| Crystal | Symmetry | System | Functional | Remark | Result |
|---|---|---|---|---|---|
| Mo3VS8 | P-6m2 | - | r²SCAN | - | density of states within about 0.4 eV of the Fermi level 0.086 states/eV per atom; spin polarisation near the Fermi level -33.64 %; largest spin moment on one atom 0.972 μB |
| (11-20)-oriented CuRh surface | P-6m2 | 6.7 Å thick | GGA-PBE | doubtful | spin polarisation near the Fermi level -10.88 %; largest spin moment on one atom 0.370 μB |
| (100)-oriented AlB2N3 surface | I-4m2 | 8.1 Å thick | LAK | - | electron affinity 3.80 eV |
| Fe5Co2 | C2/m | (110) surface, 3.8 Å film | GGA-PBEsol | doubtful | density of states within about 0.2 eV of the Fermi level 1.005 states/eV per atom |
| ZnSiO3 (zinc metasilicate) | C2/m | - | GGA-PBE | - | shortest distance between two atoms 1.665 Å |
| AuCu2 | P-3m1 | (11-20) surface, 4.1 Å film | PBE+D3(BJ) | - | density of states within about 0.2 eV of the Fermi level 0.315 states/eV per atom |
| Sn4Cu3Au | P-3m1 | - | GGA-PBEsol | - | lattice constant a 4.174 Å; lattice constant c 10.23 Å; density 9.281 g/cm³; mean distance to the nearest neighbour 2.603 Å; shortest distance between two atoms 2.465 Å |
| Ga2InSe2S | Cm | - | PET-OMAD-S+D3(BJ) (machine-learned potential) | - | shear modulus (Hill average) 20.57 GPa; Young's modulus (Hill average) 51.99 GPa; Poisson's ratio (Hill average) 0.264 |